cubic CaRhCu4 (space group F-43m), on the lattice of CaAgCu4 by MS2 => DOS near EF (about ±0.2 eV) 0.426 states/eV per atom
hexagonal CaCuGe (space group P6_3/mmc) by DFT (LDA) (remark: doubtful: it relaxed to a cell whose proportions differ from the given one's by over 8%) => DOS near EF (about ±0.2 eV) 0.807 states/eV per atom
hexagonal HfCu2 (space group P6/mmm) by DFT-r2SCAN => DOS near EF (about ±0.2 eV) 0.447 states/eV per atom, average Fermi velocity 4.753 10⁵ m/s, orientationally averaged unscreened plasma frequency 4.595 eV, basal-plane Drude plasma energy ħω_p 4.400 eV, bare c-axis plasma frequency ωp,c 4.960 eV, mean ρ0 × λ over crystal directions 13.13 10⁻¹⁶ Ω m²
rhombohedral KSmSe2 (space group R-3m), at 1.5 GPa by DFT-HSE06 => DOS near EF (about ±0.2 eV) 0.730 states/eV per atom, spin polarization near the Fermi level 99.15 %, maximum local spin moment 5.379 Bohr magnetons
cubic AuAl (space group Pm-3m), on the lattice of PdAl by MS2 => DOS near EF (about ±0.2 eV) 0.277 states/eV per atom, average Fermi velocity 10.90 10⁵ m/s
monoclinic TiRu2Al3 (space group Pm) by r2SCAN+SOC => DOS near EF (about ±0.2 eV) 0.385 states/eV per atom
tetragonal LaMoGeN (space group P4/nmm) by DFT-HSE06 => DOS near EF (about ±0.2 eV) 0.147 states/eV per atom
cubic Nb3W5 (space group Im-3m) by DFT-HSE06 => DOS near EF (about ±0.2 eV) 0.436 states/eV per atom